Calculated properties

- fcc Ni(100) on tetragonal Nb4N5(001): r2SCAN+rVV10 work of separation W_sep 2.82 J/m², shortest interfacial contact distance 1.93 Å, contact potential Vc 2.03 eV
- 1L PdSe2 in contact with Nb(100): r2SCAN+rVV10 with HSE06 band edges (remark: the sheet didn't stay whole; this method failed a lab check: a barrier's change between two contacts, against spectra) electron injection barrier 1.259 eV, hole injection barrier 0.986 eV